First-principles data

DFT (PBEsol) gives N incorporated on the O sublattice (site 3 of 6) in orthorhombic TaNbO₅ (tantalum niobium oxide) [Pmm2] (with 5% nitrogen) (remark: doubtful) a largest atomic spin magnetic moment of 0.521 μ_B.
r2SCAN meta-GGA predicts that Hg incorporated on the In sublattice (next to 3 As and 1 P) in monoclinic ordered InP₀.₄As₀.₆ [Cm] (1-in-15 replacement) has a substitution energy E_sub of 1.57 eV.
PBEsol+D3 predicts that a neutral S vacancy (site 2 of 3) in trigonal ordered AlSe₀.₂₅S₀.₇₅ [P3m1] (pure-element reservoirs, 32-atom supercell) (remark: doubtful: it includes the strain energy of another functional's geometry) has a defect formation energy of 3.81 eV.
DFT (PBE) predicts that monoclinic Ru-Co compound RuCo (001) [P2/m] (film thickness 12.7 Å) has a density of states within about 0.2 eV of the Fermi energy of 1.472 states/eV per atom, a spin polarisation near the Fermi level of -7.84 % and a largest atomic spin magnetic moment of 1.529 μ_B.
DFT (PBE) predicts that a (100) film of SiO2 (about 8 Å thick) has an electron affinity (EA) of 2.49 eV.
PW91 gives orthorhombic Ti₂N₂O (010) [Cmc2₁] (film thickness 12.1 Å) (remark: doubtful: it includes the strain energy of another functional's geometry) a surface energy per unit area of 1.41 J/m².
rev-vdW-DF2 gives a free-standing 2D crystal of tetragonal CuSn₃O₄ (copper tin oxide) [I4mm] (1-layer-thick film) a density of states within about 0.2 eV of the Fermi energy of 0.213 states/eV per atom, a spin polarisation near the Fermi level of 15.56 % and a largest atomic spin magnetic moment of 0.276 μ_B.
EAM (force field) gives trigonal Co-Cu-Al compound CoCuAl (112̄0) [P3m1] (film thickness 6.7 Å) a surface energy per unit area of 1.61 J/m².
r2SCAN+D3(BJ) predicts that monoclinic ordered Sn₀.₂₅Si₀.₇₅O₂ [C2] has a CBM effective mass of 0.72 m0.
PBE+D3(BJ) gives a free-standing 2D crystal of hexagonal NbSe₂ (niobium selenide) [P6₃/mmc] (1-layer-thick film) a cleavage energy Ecl of 0.56 J/m².
HSE06+D3(BJ) predicts that monoclinic In₃NPAs (010) [Cm] (film thickness 8.1 Å) has a computed energy band gap of 1.57 eV.
DFT (PBEsol) predicts that a neutral S interstitial in monoclinic Sn₃TiS₇Se [Cm] (24 atoms/cell) has a computed largest spacing between adjacent energy levels near the Fermi level of 0.250 eV and a computed E_gap (HOMO-LUMO) of 0.250 eV.
GLLB-SC predicts that trigonal ordered ZnSe₀.₅Te₀.₅ [P3m1] has a CBM effective mass of 0.13 m0.
DFT (PBE) gives ThCr2Si2-type Co₂BaAs₂ (101) (film thickness 7.6 Å) a net magnetic moment μ of 0.00 μB/atom.
DFT (PBEsol) predicts that a neutral Al vacancy (next to 6 Al and 4 Ni) in tetragonal Rh-Ni-Al compound Rh₂Ni₃Al₁₀ [P4/mmm] (30 atoms/cell) has a mean radial displacement of the defect's first coordination shell (positive outward) of -0.025 Å and a maximum host-atom displacement Δr_max of 0.280 Å.
PW91 gives a neutral Ge vacancy in rhombohedral ordered Ge₁.₅Si₁.₅N₄ [R3] (pure-element reservoirs, 28-atom supercell) (remark: doubtful: it includes the strain energy of another functional's geometry) a defect formation energy of 7.81 eV.